Calculated properties

[optB88-vdW//rev-vdW-DF2] reaction MoCp(CO)2(NO)* → Mo(CO)2(NO)* + (Cp)* on Mo(321) precovered with 10.8 H per nm², surface cell area 1.67 nm² (remark: the same calculation in rev-vdW-DF2 missed its lab check on clean surfaces' barriers; an adsorbed state may be short-lived; the barrier may be far too high, as the path may not begin at the reactant's lowest pose; only an estimate, as no saddle converged): activation barrier relative to the adsorbed reactant = 2.78 eV
[r2SCAN+rVV10//rev-vdW-DF2] reaction Ru(acac)2(CO)₂* → Ru(acac)2(CO)* + CO* on Ru(0001) precovered with 13.2 Al per nm², 1.59 nm² cell, acac: acetylacetonate (remark: the same calculation in rev-vdW-DF2 missed its lab check on clean surfaces' barriers; the surface itself rearranges; the barrier may be far too high, as the path may not begin at the reactant's lowest pose; the search may have missed a lower arrangement of the layer): activation barrier relative to the adsorbed reactant = 1.82 eV
[RPBE//rev-vdW-DF2] reaction Ru(CO)4* → Ru(CO)3* + CO* on Ru/Si-terminated CsCl-type RuSi(110) precovered with 3.1 N(CH3)2 per nm², surface cell area 0.97 nm² (remark: the surface itself rearranges): activation barrier relative to the adsorbed reactant = 0.87 eV, E_a,app (from the gas-phase reactant) = -0.35 eV
[rev-vdW-DF2] reaction Ru(tmm)(CO)3* → Ru(tmm)(CO)2* + CO* on Al-terminated RuAl(100) precovered with 16.1 H per nm², 1.61 nm² cell, tmm: trimethylenemethane (remark: this method missed its lab check on clean surfaces' barriers): activation barrier relative to the adsorbed reactant = 0.30 eV, E_a,app (from the gas-phase reactant) = -1.91 eV, transition-state energy relative to that on the clean surface, both referenced to the gas phase = -0.74 eV
[rev-vdW-DF2] the reaction Ir(MeCp)(chd)* → Ir(cyclo[C(CH2)CHCHCHCH])(chd)* + H* on Ir(211) precovered with 5.5 H per nm², 1.82 nm² cell, chd: 1,3-cyclohexadiene (remark: this method missed its lab check on clean surfaces' barriers; an adsorbate's ring lies on the surface, and has nearly left its metal): activation barrier relative to the adsorbed reactant = 0.58 eV
[optB88-vdW//rev-vdW-DF2] reaction Rh(MeCp)(chd)* → Rh(chd)* + (MeCp)* on Rh(111) precovered with 7.6 CO per nm², 1.57 nm² cell, chd: 1,3-cyclohexadiene (remark: the same calculation in rev-vdW-DF2 missed its lab check on clean surfaces' barriers; the saddle is mainly another motion than the bond's breaking): activation barrier relative to the adsorbed reactant = 0.37 eV
[RPBE//rev-vdW-DF2] the reaction TiCpCl3* → TiCpCl2* + Cl* on Si-terminated C54-TiSi2(111) precovered with 3.7 N(CH3)2 per nm², 1.36 nm² cell (remark: the layer rearranges into a higher form than its reference, and a lower one may exist; the reactant is unbound in this method, so this means little): activation barrier relative to the adsorbed reactant = 1.41 eV
[rev-vdW-DF2] Co(CH₃C(O)CC(CH₃)O)(acac)* dissociation into Co(acac)* and CH₃C(O)CC(CH₃)O* on Co/Si-terminated CoSi₂(110), acac: acetylacetonate (remark: this method missed its lab check; the barrier may be too low, as DFT didn't follow the whole path; the barrier may be far too high, as the path may not begin at the reactant's lowest pose): activation barrier relative to the adsorbed reactant = 0.54 eV